Simulation summary

Ni substituting for Mg in MgCN2 (R-3m) (1 in 16) was studied in r²SCAN, where its net spin magnetic moment per cell equals 2 Bohr magnetons and its largest on-site spin moment equals 1.604 Bohr magnetons.
Within r²SCAN, V substituting for Zn in ilmenite-type ZnTiO3 (R-3) (1 in 14) is found to have a net spin magnetic moment per cell of 3 Bohr magnetons and a largest on-site spin moment of 2.109 Bohr magnetons.
Within r²SCAN, the (001) surface of NbPtSi (Pnma) (11.0 Å film) is found to have a mean nearest-neighbor separation of 2.494 Å, a height difference between the highest and lowest nuclei in the film of 9.608 Å and a separation of the closest pair of atoms of 2.379 Å.
Within HSE06, a neutral Zr monovacancy (V_Zr) (10-fold site) in CoSi3Zr3 (#12) (42-site supercell, all Δμ = 0 relative to the elemental phases) (remark: doubtful: it includes the strain energy of another functional's geometry) is found to have a formation energy of 3.97 eV.
Within HSE06, Ca3F8Mg (#221) is found to have a computed VBM–CBM gap of 8.59 eV.
CuHfSc(110) (#107) (8.9-Å-thick slab) was studied in HSE06, where its density of states N(E) averaged over approximately E_F ± 0.2 eV equals 0.689 states/eV per atom.
Within PBEsol, InAu5Sb2 (P21/m) is found to have a formation energy from the elements of 0.00 eV/atom.
Within r²SCAN, neutral Te on the S site (Te_S) in GeIn2STe2 (#156) (24-atom supercell) is found to have an average outward displacement of the defect's nearest neighbors of 0.110 Å and a greatest distance moved by any host atom of 0.190 Å.
A neutral Pt monovacancy (V_Pt) (11-fold site) in Pt5ScSi (#123) (28-atom supercell) was studied in r²SCAN, where its greatest distance moved by any host atom equals 0.066 Å.
Within r²SCAN, Pb replacing Sn (Pb_Sn) in CoSn2Ta6 (#157) (sublattice concentration 1/6) is found to have a substitution energy of 1.12 eV.
Ag2LiMgSc8Zn4 (#10) was studied in MACE-MPA-0 (machine-learned potential), where its G_VRH equals 32.52 GPa, its E_VRH equals 82.73 GPa, its highest zone-center phonon frequency of the computed cell equals 314.6 cm⁻¹, its mixing energy relative to MgSc4AgZn2 and LiSc4AgZn2 in the R-3m structure equals -0.954 meV per atom, its ν_H equals 0.272 and its longitudinal sound velocity v_l (polycrystalline) equals 4.783 km/s.
The (10-11) surface of Mo6Ni7 (R-3m) (12.1 Å film) was studied in HSE06, where its density of states N(E) averaged over approximately E_F ± 0.2 eV equals 0.751 states/eV per atom.
Within optB86b-vdW, GeNbNi(100) (#62) (12.5-Å-thick slab) is found to have a computed VBM–CBM gap of 0.00 eV.
Within r2SCAN+SOC, neutral vanadium on the Nb site (site 3 of 3) in C2N3Nb3V2 (#156) (40-atom supercell) is found to have a density of states N(E) averaged over approximately E_F ± 0.4 eV of 0.524 states/eV per atom.
The (001) surface of Sc3Te4 (C2/m) (18.8 Å film) was studied in EV93, where its work function Φ equals 4.17 eV.
Au replacing Pt (Au_Pt) in Ag3Pt (#221) (sublattice concentration 1/8) was studied in r²SCAN, where its density of states N(E) averaged over approximately E_F ± 0.4 eV equals 0.257 states/eV per atom.
Within r2SCAN+SOC, neutral In on the Se site (In_Se) in In3SbSe2 (#139) (30-site supercell, all Δμ = 0 relative to the elemental phases) (remark: doubtful: it includes the strain energy of another functional's geometry) is found to have a formation energy of 1.35 eV.
Within HSE12s, CaNi2In2 (C2/m) is found to have a computed VBM–CBM gap of 0.00 eV.
Within PET-OMat-S (machine-learned potential), Au replacing Ni (Au_Ni) in Ba6CuNi (#163) (sublattice concentration 1/4) is found to have a substitution energy of -1.62 eV.
Vanadium replacing Hf in HfS4Se2Zr2 (#156) (sublattice concentration 1/4) was studied in r2SCAN+D3(BJ)-ATM, where its computed energy of the lowest unoccupied state relative to the highest occupied state equals 0.000 eV.
Cd7PbS8 (#38) was studied in r²SCAN, where its formation energy from the elements equals -0.76 eV/atom.
Within PBEsol, NiSc3Zn2 (#123) is found to have a frequency of the lowest Γ-point optical mode (negative values denote imaginary frequencies) of 99.01 cm⁻¹.
Within PBEsol+SOC, a (110) surface slab of FeSi (~14 Å thick) is found to have a density of states N(E) averaged over approximately E_F ± 0.2 eV of 0.398 states/eV per atom.
In replacing Cd (In_Cd) (site 2 of 3) in CdMgS2 (#156) (sublattice concentration 1/9) was studied in r2SCAN+rVV10, where its substitution energy equals 1.24 eV.